Computed values

When Hg3CdSTe3 (space group Pmm2) is calculated with SOGGA, the reflectance R at λ = 589 nm is 37.14 %, the index of refraction n for 589 nm light is 3.209, the extinction coefficient k at 589 nm is 1.644, the index of refraction n for 193 nm light is 1.417 and the extinction coefficient k at 193 nm is 2.123.
When InB3SbAs3 (space group P1) is calculated with PET-OMat-S (machine-learned potential), the Debye characteristic temperature from elastic data is 395.2 K.
We ran AM05 on SnPbCdZnRb4 (space group Cm) and found that its theoretical minimum direct energy gap is 0.358 eV.
We ran HSE06 on PdFeS2 (space group P-6m2) and found that its density of states within about 0.2 eV of the Fermi energy is 0.317 states/eV per atom, its DOS spin polarization near EF is 60.99 % and its maximum site-projected spin moment is 3.081 μB.
We ran PBEsol on ZnSb2 (space group P-3m1) (lattice parameters set to CdSb2 values) and found that its density of states within about 0.2 eV of the Fermi energy is 0.413 states/eV per atom and its average band velocity magnitude at EF is 8.894 10⁵ m/s.
We ran SCAN on CoNiAl2 (space group Fm-3m) (on the lattice of NiAgAl2) and found that its magnetization M is 0.36 μ_B/atom.
When C10H6Cl2N2S2 (space group P-1) (under 2 GPa pressure) is calculated with LDA (remark: doubtful), the orientationally averaged effective hole mass (harmonic average) is 5.115 mₑ.
When CS2 (space group P42/mnm) (at 1 GPa) is calculated with r2SCAN+rVV10, the effective mass of electrons is 0.96 mₑ.
We ran rVV10 on Sn3VS7Se (space group P3m1) (under biaxial strain of -2% in the (0001) plane) and found that its magnetization M is 0.09 μ_B/atom.
We ran HSE06 on MgBeSnPbAs4 (space group C2) (C2 order) and found that its theoretical electronic band gap is 0.58 eV.
When C3H5AuIN (space group P21/m) is calculated with HSE06+D3, the theoretical electronic band gap is 4.31 eV.
We ran PET-OMat-S (machine-learned potential) on GaMgCo2Ir2Ti2 (space group P-4m2) and found that its C44 is 99.33 GPa, its Poisson's ratio (Hill) is 0.335, its aggregate compressional wave velocity VP is 5.096 km/s, its polycrystalline transverse sound velocity is 2.538 km/s and its Debye characteristic temperature from elastic data is 353.0 K.
When TiZrGe2O8 (space group I-4) (under biaxial strain of +2.4% in the (001) plane) is calculated with PBEsol, the orientationally averaged effective hole mass (harmonic average) is 0.973 mₑ, the strain energy per atom is 16.30 meV atom⁻¹ and the mean in-plane stress (negative in compression) is 10.65 GPa.
When CuIn3 (space group P3m1) is calculated with PBEsol, the volume is 21.7 Å^3/atom.
We ran GW (G0W0@r2SCAN) on Sc2O3 (space group Pbca) and found that its theoretical electronic band gap is 6.24 eV. Experimentally, Sc2O3 (cubic, Ia-3) has a band gap of 6.0 eV.
We ran PBEsol on Fe5Co2Ni (space group Cmm2) and found that its magnetization M is 2.00 μ_B/atom.
We ran PET-OMat-S (machine-learned potential) on Al5GaAs5Se (space group P1) and found that its G_VRH is 44.32 GPa, its aggregate Young's modulus Y (VRH) is 111.7 GPa, its Poisson's ratio (Hill) is 0.260, its aggregate compressional wave velocity VP is 5.345 km/s, its polycrystalline transverse sound velocity is 3.043 km/s and its Debye characteristic temperature from elastic data is 377.2 K.
When Zn4CdS3Se2 (space group I-4m2) is calculated with MGGAC, the orientationally averaged effective hole mass (harmonic average) is 0.472 mₑ.
When AgPd4Mo (space group Pmmm) is calculated with HSE06, the theoretical electronic band gap is 0.00 eV.
When PbAt2 (space group P6_3mc) is calculated with RS-DDH, the theoretical minimum direct energy gap is 2.185 eV.
We ran PBEsol on InPd2Hf (space group P4/mmm) (uniaxially strained by -1.5% along [100]) and found that its density of states within about 0.2 eV of the Fermi energy is 0.501 states/eV per atom, its average band velocity magnitude at EF is 4.217 10⁵ m/s, its strain energy per atom is 1.120 meV atom⁻¹ and its σ (uniaxial, tension positive) is -1.139 GPa.
When As4Te2S (space group R-3m) is calculated with vdW-DF-cx, the theoretical electronic band gap is 0.00 eV.
When Sn2GePb (space group I-42d) (+0.75% uniaxial strain along [001]) is calculated with r2SCAN, the density of states within about 0.2 eV of the Fermi energy is 0.078 states/eV per atom, the strain energy per atom is 0.223 meV atom⁻¹ and the σ (uniaxial, tension positive) is 0.321 GPa.
When CSe2 (space group Cmce) is calculated with r2SCAN+rVV10, the mass density is 3.329 g cm⁻³, the mean nearest-neighbour (NN) spacing is 1.694 angstrom, the a-axis length is 6.564 angstrom, the cell parameter along the b axis is 5.807 angstrom, the lattice constant c is 8.898 angstrom and the minimum nearest-neighbour distance for C is 1.694 angstrom.